rev-vdW-DF2 predicts that the reaction Al(N(CH3)2)* → Al* + N(CH3)2* on Al/Cu-terminated θ-CuAl2(101) (remark: this method missed its lab check) has a barrier height from the adsorbed reactant to the transition state of 0.53 eV.
HSE06 predicts that a substitutional zinc dopant in cubic diamond (C) (charge -1, spin 1/2, about C3v symmetry, nucleus: C with 4 C at 1.53 to 1.54 Å, 3.73 Å from the atom with the most spin, mean of 3 alike) has a ¹³C isotropic hyperfine parameter a_iso of 4.78 MHz, an anisotropic ¹³C HFC A_aniso (A∥ = A_iso + 2A_aniso) of 1.13 MHz, a Voronoi atomic spin population ρ of 0.007 electrons, a site-projected net spin of s character (PAW sphere) of 0.001 electrons and a Np↑ − Np↓ in the atom's PAW sphere of 0.004 electrons.
RPBE predicts that a Si DB backed by three O atoms near the Si0.75Ge0.25(110)/SiO2 interface, Si0.75Ge0.25 strained to Si (4.3 Å into the amorphous SiO2 from interface 2, total charge 0, reaction: Si-H + H′2 → Si-H′ + HH′) (remark: one path at one site in one model; the same calculation in HSE06 missed its lab check) has an initial-state energy relative to the isolated neutral passivated site and gas-phase H2 of 0.40 eV, an energy at the top of the reaction barrier, taking the isolated uncharged passivated site plus H2 in vacuum as zero of 2.87 eV and an E_final − [E(isolated neutral passivated site) + E(H2, gas)] of 0.54 eV.
r2SCAN+rVV10 on rescaled rev-vdW-DF2 geometries gives F diffusion toward the bulk at the Ni-terminated (100) face of δ-phase Ni2Si (cell axes with b < a < c, weakest-bound atom of 5.7 F/nm² adsorbed (3 per cell), the other adatoms kept on the surface, from the most stable surface site into the most stable site within the top 2.15 Å) (remark: not checked against measurements; the saddle leads to a state with another adatom moved) an overall activation barrier Ea (not ZPE-corrected) of 3.30 eV.
HISS gives interstitial hydrogen in amorphous indium tungsten oxide (In:W = 5:1) (sample #5, 165 atoms) (remark: a learned potential made the glass; the activation energy is too high, to judge by measurements on In-Ga-Zn oxides) a migration energy for long-range transport measured from the global-minimum site, charge state +1 of 1.14 eV.
rev-vdW-DF2//r2SCAN+rVV10 predicts that the reaction NH2* → NH* + H* (ligand's decomposition on a metal; following NH3 → NH2* + H) on bare Pt(111) (1.07 nm² cell) (remark: not checked against measurements; its electronic state is in doubt) has an energy barrier of 1.22 eV and a backward reaction barrier of 0.99 eV.
HSE06 ΔSCF on r2SCAN+rVV10 geometries gives a C atom (bonded to 3 H and O) of intact adsorbed MeOH on bare w-ZnO(10-10) (0.75 nm⁻² coverage) a BE(C 1s) relative to E_vac of the surface prior to adsorption (single-line experimental calibration) of 291.89 eV.
HSE06 predicts that a complex of gallium at the silicon position and aluminum at the silicon position in low quartz (O2Si) (charge -1, spin 1/2, about C1 symmetry, nucleus: Ga with 4 O at 1.78 to 1.90 Å, part of the defect, 1.9 Å from the atom with the most spin) (remark: the isotropic part lacks core polarization) has a ⁶⁹Ga A-tensor eigenvalue of least magnitude of -74.1 MHz, a ⁶⁹Ga A-tensor eigenvalue of intermediate magnitude of -78.4 MHz and a principal value of A(⁶⁹Ga) with the greatest magnitude of -80.2 MHz.